Computed values

A C atom (in C11H24N3Zr; bonded to H, 2 C and Zr; one of 5 alike) of reacted ZrCp(NMe2)3 (turned into C11H24N3Zr (with H from the slab, on O)) on hydroxylated anatase TiO2(001), with 4.7 terminal OH per nm² (coverage 0.78 per nm²) was studied in r²SCAN ΔSCF on r²SCAN+rVV10 geometries (remark: its lab check passed, but had no case like this; the real surface's full reconstruction is left out; other products may be lower), where its EB(C 1s) (adsorbate-free surface E_vac = 0, calibrated to one experimental line) equals 289.71 eV.
Within r²SCAN ΔSCF on r²SCAN+rVV10 geometries, a C atom (in C5H7CuO2; bonded to H and 2 C) of the adsorbed product of the step O-H* + Cu(acac)2 → O-Cu(acac)* + Hacac on α-cristobalite SiO2(101) with 4.9 single silanols per nm² (coverage 0.61 per nm²) (remark: its lab check passed, but had no case like this; the product may have lower forms) is found to have an EB(C 1s) (adsorbate-free surface E_vac = 0, calibrated to one experimental line) of 290.22 eV.
Within r²SCAN ΔSCF on r²SCAN+rVV10 geometries, a C atom (bonded to 3 C and Ru; one of 2 alike) of intact adsorbed Ru(EtCp)2 on amorphous HfO2 surface with F at an areal density of 6.7 atoms/nm² (adsorbed at an areal density of 0.84/nm²) (remark: its lab check passed, but had no case like this; one small patch, and a learned potential made the glass; the surface is metastable, as it has a lower form) is found to have an EB(C 1s) (adsorbate-free surface E_vac = 0, calibrated to one experimental line) of 290.22 eV.
A C atom (bonded to N and 2 C; one of 2 alike) of intact adsorbed benzotriazole on distorted form of the adsorbate-free c-TaN(100) surface (adsorbed at an areal density of 0.65/nm²) was studied in RPBE ΔSCF on r²SCAN+rVV10 geometries (remark: its lab check passed, but had no case like this; the thin slab distorts; the surface is metastable, as it has a lower form; the slab is probably too thin, so it may be 0.4 eV off), where its C 1s core-level binding energy relative to EF (calibrated against one experimental peak) equals 285.73 eV.